## Pt₂Ge₃ (P3̄m1), in the unit cell of Ni₂Ge₃
PBE results
density of states within about 0.2 eV of the Fermi energy: 0.442 states/eV per atom
orientationally averaged unscreened plasma frequency: 7.114 eV
basal-plane Drude plasma energy ħω_p: 7.592 eV
c-axis Drude plasma frequency: 6.046 eV
direction-averaged ρλ: 8.586 10⁻¹⁶ Ω m²
in-plane ρλ product: 7.708 10⁻¹⁶ Ω m²

## Ga2B2N3P (P3m1)
rVV10 results
density of states within about 0.2 eV of the Fermi energy: 0.231 states/eV per atom

## LiAuSn₂ (P3̄m1), under uniaxial strain of -0.5% in the [0001] direction
r2SCAN results
density of states within about 0.2 eV of the Fermi energy: 0.334 states/eV per atom
mean Fermi velocity ⟨vF⟩: 10.11 10⁵ m/s

## TiOHCl (Pmm2)
MS2 results
density of states within about 0.2 eV of the Fermi energy: 0.377 states/eV per atom
mean Fermi velocity ⟨vF⟩: 2.496 10⁵ m/s
near-EF spin polarization: -47.72 %
largest local spin magnetic moment μ_spin: 0.329 μ_B

## Ga₂CCl₂ (P3̄m1)
LDA (VWN) results
density of states within about 0.2 eV of the Fermi energy: 0.119 states/eV per atom

## FeSi₂ (P4/mmm)
LAK results
density of states within about 0.2 eV of the Fermi energy: 0.312 states/eV per atom
mean Fermi velocity ⟨vF⟩: 2.726 10⁵ m/s

## rammelsbergite (NiAs2) (Pnnm), +2.4% biaxial strain in the (001) plane
LDA (VWN) results
density of states within about 0.2 eV of the Fermi energy: 0.422 states/eV per atom

## BeGeBi₂ (R3m)
PBE results
density of states within about 0.2 eV of the Fermi energy: 0.174 states/eV per atom
mean Fermi velocity ⟨vF⟩: 6.375 10⁵ m/s

## ordered Hf₀.₆Ti₀.₄N (R3̄m)
PBE results
density of states within about 0.2 eV of the Fermi energy: 0.398 states/eV per atom

## Ag3Li3Ga2 (P-6m2)
PBE results
density of states within about 0.2 eV of the Fermi energy: 0.359 states/eV per atom

## Co₂PtNiSi₄ (Pm), (010) in-plane biaxial strain of +2%
vdW-DF-C09 results
density of states within about 0.2 eV of the Fermi energy: 0.346 states/eV per atom
strain energy: 4.656 meV per atom
mean in-plane normal stress in the tension-positive convention: 2.800 GPa

## TiVO4 (I-4m2), on the lattice of TiNbO4
PBE results
density of states within about 0.2 eV of the Fermi energy: 0.621 states/eV per atom
near-EF spin polarization: 99.48 %
largest local spin magnetic moment μ_spin: 1.022 μ_B

## Pd₃AuSn₂ (P3̄m1), under uniaxial strain of +1% in the [11̄00] direction
PW91 results
density of states within about 0.2 eV of the Fermi energy: 0.325 states/eV per atom
strain energy: 0.308 meV per atom
uniaxial stress σ (positive in tension): 0.621 GPa

## Be₃Cu (C2/m)
LDA results
density of states within about 0.2 eV of the Fermi energy: 0.157 states/eV per atom

## TiNiGeSi (Pmn2₁)
PBEsol results
density of states within about 0.2 eV of the Fermi energy: 0.329 states/eV per atom

## Na₂CoNiO₄ (P3̄m1)
PW91 results
density of states within about 0.2 eV of the Fermi energy: 0.339 states/eV per atom
near-EF spin polarization: 86.66 %
largest local spin magnetic moment μ_spin: 0.790 μ_B

## Li₂PtC₂ (P3̄m1)
PBE results
remark: doubtful
density of states within about 0.2 eV of the Fermi energy: 0.019 states/eV per atom

## VSe2, sheet
LDA results
remark: doubtful
density of states within about 0.2 eV of the Fermi energy: 0.872 states/eV per atom
largest local spin magnetic moment μ_spin: 0.000 μ_B

## MoNi3Ge2Si2 (Pm)
PBEsol results
density of states within about 0.2 eV of the Fermi energy: 0.526 states/eV per atom

## Sr₂ZrRuO₆ (I4/m)
PBE results
density of states within about 0.2 eV of the Fermi energy: 0.272 states/eV per atom
near-EF spin polarization: -98.68 %
largest local spin magnetic moment μ_spin: 1.408 μ_B

## Cr₂CN (P6̄m2)
rSCAN results
density of states within about 0.2 eV of the Fermi energy: 0.440 states/eV per atom

## SnSi₂ (P3̄m1)
PBEsol+SOC results
density of states within about 0.2 eV of the Fermi energy: 0.302 states/eV per atom

## Ag₂In (Cm), (001) in-plane biaxial strain of +2.4%, no out-of-plane cell relaxation
LDA results
density of states within about 0.2 eV of the Fermi energy: 0.235 states/eV per atom
strain energy: 14.18 meV per atom
mean in-plane normal stress in the tension-positive convention: 4.898 GPa

## CdAs (P6₃/mmc)
LAK results
density of states within about 0.2 eV of the Fermi energy: 0.601 states/eV per atom
mean Fermi velocity ⟨vF⟩: 6.356 10⁵ m/s